First-principles data

1. low-density amorphous structure of InGaZnO₄ at 4.75 grams per cubic centimetre, O atom (bonded to 1 In, 1 Ga and 1 Zn; 2.70 Å from the defect) at an O vacancy holding one H (charge +1; as H on metal; the missing O was bonded to 1 In, 1 Ga and 1 Zn; nearest metals In at 2.0 Å, Zn at 2.0 Å, Ga at 3.4 Å, In at 3.6 Å and Zn at 4.1 Å): LAK on r2SCAN geometries (remark: such values missed their lab check; a learned potential made the glass) quadrupole coupling C_Q of ¹⁷O 4.62 MHz